First-principles data

PBEsol predicts that neutral Ti on the Sr site (TiSr) (20-fold site) in NaSr$_{2}$LaTi$_{4}$O$_{12}$ [P-42m] (vs. pure elements, 40 atoms/cell) (remark: doubtful: it includes the strain energy of another functional's geometry) has a defect formation energy of 3.62 eV.
PET-OMAD-S+D3(BJ) (machine-learned potential) gives neutral Se on the Te site (SeTe) (site 2 of 2) in Sb$_{4}$SSe$_{3}$Te$_{2}$ [P1] (vs. pure elements, 30 atoms/cell) a defect formation energy of -0.16 eV.